Simulation summary

Crystal  Space group  Case  Functional  Remark  Transverse speed of sound in a polycrystal [km/s]  Elastic Debye temperature [K]  measured
Co2MgO3  P3m1  -  PBE  not the ground state  2.454  363.2  -
TiMo  Cmmm  -  PBE  -  2.387  319.0  -
Al3PAs2  I-4m2  -  PBE  -  3.625  424.2  -
HfSi5N8  Pm  -  GFN1-xTB (tight binding)  -  3.584  523.6  -
rock-salt indium(III) nitride  -  -  PBE  -  3.409  479.9  InN (P63mc): Debye temperature = 660 K (calorimetric, fit over narrow temperature range, heat capacity Debye fit)
sodium magnesium fluoride (NaMgF3)  Cmcm  starting from the Cmcm structure  PBEsol  -  3.269  486.0  -
TaSbO5  Pm  -  PBEsol  -  3.210  447.6  -
CsCl-type AlIr  -  -  r2SCAN  doubtful: the smearing may have much effect on the result  2.857  400.4  -
2H-germanium  -  -  GFN1-xTB (tight binding)  -  2.463  283.0  Ge (Fd-3m): transverse speed of sound = 3.18 km/s (298 K, quasi-isotropic), Debye temperature = 362 K
InGaAlP3  P3m1  -  PBE  -  3.341  390.6  -
CuCo  Fd-3m  -  PET-OMat-S (machine-learned potential)  -  2.804  416.4  -
R8 silicon  -  -  EDIP (force field)  doubtful: it relaxed to a cell whose proportions differ from the given one's by over 8%  2.213  283.5  Si (Fd-3m): transverse speed of sound = 5.41 km/s; Si (cubic, Fd-3m): Debye temperature = 645 K (single crystal)